Computed values

[DFT (LDA)] a 6-layer stack of WS2 in AbA BcB CaC BcB CaC BcB stacking, sites lettered from the bottom, anions in capitals (remark: not checked against measurements): lattice constant (fixed at the monolayer value) = 3.131 Å, ΔV (top vacuum − bottom vacuum) = -79.1 mV, out-of-plane 2D polarization (positive upward) = -0.700 pC/m
[optB86b-vdW] a bilayer of GaSe-type Ga2SSe (S-Ga-Ga-Se from the bottom) on GaS sliding from AbbA BccB to AbbA CaaC stacking, sites lettered from the bottom, anions in capitals, strained to a common lattice (remark: not checked against measurements): in-plane lattice parameter a = 3.636 Å, change in the potential step ΔV = V(vacuum above) − V(vacuum below) = 25.6 mV, switchable 2D sheet polarization (half the size of the change in dipole per area normal to the plane) = 0.113 pC/m